Calculated properties

r2SCAN+rVV10 predicts that ThGeS (I4/mmm) has a total magnetic moment per atom of 0.00 μ_B/atom.
r2SCAN+rVV10 predicts that the Be₂TeSe(112) surface (P4̄m2) has an IE (semilocal DFT) of 5.53 eV and an electron affinity (semilocal DFT) of 3.42 eV.
r2SCAN+rVV10 predicts that the (331) surface of BaPd (Fm-3m) has a workfunction of 2.11 eV.
r2SCAN+rVV10 predicts that Li2PbMoO6 (R3) has a calculated density of 6.37 g cm⁻³, an E_hull (compound itself excluded from the hull) of 82 meV/atom and a cohesive energy of 4.80 eV atom⁻¹.
r2SCAN+rVV10 gives CuAsSe2 (Pnma) a total magnetic moment per atom of 0.00 μ_B/atom.
HSE06, with the vacuum from r2SCAN predicts that the HgInGaS₄(100) surface (I4̄) has an ionization potential from the HSE06 hybrid functional of 7.42 eV and an electron affinity (EA) from the HSE06 hybrid functional of 5.05 eV.
r²SCAN gives AcMg₂Pd₂ (P3̄m1) a theoretical energy gap of 0.00 eV.
r2SCAN+rVV10 gives Hf₂Pd (I4/mmm) a formation enthalpy of -0.52 eV atom⁻¹.
Our DFT code (PBE) gives the B-type CoSi₂ contact to 2.4 × 10²⁰ cm⁻³ doped Si with 1/3 monolayer of Al in atomic plane 1 a Schottky barrier to the conduction band of 0.481 eV, an ideal work of adhesion of 2.76 J m⁻², a depth at which the Fermi level lies in the slab's own bands of 0.00 eV, a decimal logarithm of the specific contact resistivity ρ_c on the n-doped semiconductor of -8.70 Ω cm² and a decimal logarithm of the specific contact resistivity ρ_c on the p-doped semiconductor of -8.99 Ω cm².
r²SCAN gives ZnBeS₂ (P4̄m2) a bulk modulus B_0 of 87 GPa.
HSE predicts that Ba₃Se₄I₂ (C2/c) has a theoretical smallest direct gap of 2.71 eV.
VASP (LDA) predicts that cadmium ejected from its lattice site in GaN under an applied strain of +0.5% has a minimum electron energy for atomic displacement of 674 keV, a Frenkel pair energy of 10.1 eV, a return barrier E_b of 0.135 eV and a relaxation volume of the pair of 14.4 Å³.
GGA-PBE gives LaThIr₂ (Pmmn) a formation enthalpy of -0.85 eV atom⁻¹.
VASP (PBEsol with hybrid band edges) gives 10^16.1 cm⁻³ Ga-doped Si–5 at.% Ge grown at a temperature of 580 °C a log10 of the hole concentration in cm⁻³ of 16.10 and an acceptor transition level relative to the VBM of 0.0413 eV.
r2SCAN+rVV10 gives the RbCoS₂(010) surface (C2/c) a workfunction of 3.97 eV.
r²SCAN predicts that GaHf2N3 (P21/m) has a formation enthalpy of -1.34 eV atom⁻¹.
r2SCAN+rVV10 predicts that Ba₅Pd₃Sn₂ (Cmcm) has a formation enthalpy of -0.61 eV atom⁻¹.
the study of a defect (r2SCAN, against HSE06's band edges) predicts that a N substitutional on O in RbGaO₂ (I4̄2d) has a ΔE_f of the defect at midgap under optimal growth conditions for its formation of 2.08 eV.
r2SCAN+rVV10 predicts that the RbRh₂As₂(001) surface (I4/mmm) (another cut) has an E_surf of 0.67 J m⁻².
r2SCAN+rVV10 predicts that YThH₄ (P4/mmm) has a calculated density of 7.14 g cm⁻³, an E_hull (compound itself excluded from the hull) of -2 meV/atom, a cohesive energy of 4.05 eV atom⁻¹ and a total density of states (TDOS) at E_F of 0.22 per eV per atom.
r2SCAN+rVV10 gives β-Li₃TaO₄ a total magnetic moment per atom of 0.00 μ_B/atom.
r2SCAN+rVV10 predicts that RbPtGe₂Sb (I4mm) has a calculated density of 7.80 g cm⁻³, an E_hull (compound itself excluded from the hull) of 99 meV/atom, a cohesive energy of 3.91 eV atom⁻¹ and a total density of states (TDOS) at E_F of 0.36 per eV per atom.
optB86b-vdW gives TlGaS₂ (I4/mcm) a total magnetic moment per atom of 0.00 μ_B/atom.
r2SCAN+rVV10 predicts that UO2(O2) (I4/mmm) has a calculated density of 7.40 g cm⁻³, an E_hull (compound itself excluded from the hull) of 697 meV/atom and a cohesive energy of 5.39 eV atom⁻¹.
r²SCAN gives Bi₂Pt₂O₇ pyrochlore a calculated density of 10.79 g cm⁻³, an E_hull (compound itself excluded from the hull) of 11 meV/atom and a cohesive energy of 4.23 eV atom⁻¹.
HSE gives Cs₄GeO₄ (P1̄) a theoretical energy gap of 4.14 eV.
HSE06+D3 predicts that Rb₂LiBi (P6₃/mmc) has a theoretical smallest direct gap of 0.71 eV and a calculated density of 4.45 g cm⁻³.
r²SCAN predicts that ZrCuSi₂ (Imm2) (no spin) has a formation enthalpy of -0.48 eV atom⁻¹.
Our DFT code (PBE) gives +2% strained Os(0001) at 1000 Pa and 25 °C a minimum exchange energy with the second layer of 0.00 eV, an O + H activation energy E_a of 1.63 eV and an energy barrier for the OH + H reaction of 0.86 eV.
r²SCAN predicts that the BaPdZn(101̄2) surface (P6₃/mmc) has an E_surf of 0.58 J m⁻².
r²SCAN gives interstitial H in Hf₂Nb₃Ge₄ (Pnma) a binding energy of a single interstitial H atom of -0.22 eV, a change in cell volume induced by one extra hydrogen atom of 1.5 Å³ and a change in total magnetic moment of the cell on adding one H atom of 0.00 Bohr magnetons.
HSE gives InAlS₃ (Cmc2₁) a formation enthalpy of -0.95 eV atom⁻¹.